DFT results

When a vanadium interstitial in diamond cubic Si (charge +1, spin 2, about D2d symmetry, nucleus: Si with 4 Si at 2.35 to 2.42 Å and 1 V at 2.75 Å, 2.75 Å from the atom with the most spin, mean of 2 alike) is calculated with DD-PBE0 on HSE06 geometries (remark: the ground state is unsure), the Voronoi spin population of the atom is 0.081 electrons. We ran HSE06 on the boron-oxygen pair (BC–OC) in 4H-SiC in P6₃mc, no. 186 (4H polytype, charge 0, spin 1/2, on the hexagonal site of C and the quasi-cubic site of C, about Cs symmetry, nucleus: Si with 4 C at 1.86 to 1.90 Å, 3.09 Å from the atom with the most spin, mean of 2 alike) and found that its Voronoi spin population of the atom is 0.010 electrons, its s contribution to the site's PAW-sphere spin magnetisation is 0.003 electrons and its integrated p spin density inside the atomic PAW sphere is 0.003 electrons.